DFT results

rev-vdW-DF2 run on CH3C(CH)NC(CH3)(O)O(ads) → CH3C(CH)NC(CH3)O(ads) + O(ads) on the Cu(111) surface finished: d_TS(C-O), breaking bond = 1.75 Å, magnitude of the imaginary frequency at the transition state in the rigid-slab approximation = 412 cm-1, net charge on the adsorbate at the saddle point (Bader partitioning) = -1.68 e, ZPE difference between transition state and initial state = -0.03 eV